Computed values

formula, symmetry, functional, shear modulus [GPa], Young's modulus [GPa]
tetragonal intermetallic Pd₁₄AgSn, P4/mmm, r²SCAN, 47, 130
tetragonal intermetallic ZrTi₂Ga₅, I4/mmm, r²SCAN, 78, 191
triclinic Cu₁₂IrO₁₆P₃, P1, r²SCAN, 27, 73
tetragonal ordered Hf₀.₅Ti₀.₅N, P4/mmm, r²SCAN, 181, 448
rhombohedral palladium sulfide (Pd₃S₈), R-3, r²SCAN+rVV10, 23, 64
tetragonal MnTl₂GeTe₄, I-42m, r²SCAN, 12, 31
triclinic LaBN₂, P-1, r²SCAN, 60, 156
monoclinic gallium chromium oxide (GaCrO₃), C2/c, r²SCAN, 80, 211
cubic lithium aluminum oxide (LiAl₅O₈), F-43m, r²SCAN+rVV10, 125, 310
monoclinic barium iron arsenide (BaFe₃As₃), P2₁/m, r²SCAN, 24, 63
hexagonal Ti₂CSb, P6₃/mmc, GGA-PBEsol, 61, 162
Mg5ZrPd6, Immm, r²SCAN, 32, 88
tetragonal ordered Cd₀.₂Zn₀.₈O, I-4m2, r²SCAN, 32, 90
orthorhombic vanadium ruthenium germanide (V₂RuGe), Ama2, r²SCAN, 118, 300
orthorhombic Sc₄BSe₃, Cmmm, r²SCAN+rVV10, 65, 158
orthorhombic intermetallic NaLi₆Au₅, Immm, r²SCAN, 13, 36
Co5Pt4, I4/mmm, r²SCAN, 89, 236
tetragonal Ag₄SbSe₅, I4/m, r²SCAN, 24, 64
orthorhombic intermetallic TiPdCu₂, Pmmn, r²SCAN, 54, 147
hexagonal nickel arsenide (Ni₂As), P-62m, r²SCAN, 27, 77
trigonal beryllium molybdenum oxide (Be₃₅MoO₃₆), P3m1, r²SCAN, 146, 360
monoclinic iron aluminum titanium oxide (FeAlTiO₅), C2/m, r²SCAN+U, 82, 214
Zr12TiSn3O32, I-43m, r²SCAN, 50, 140
tetragonal lead vanadium oxide (PbV₄O₉), P4/n, r²SCAN+U, 36, 87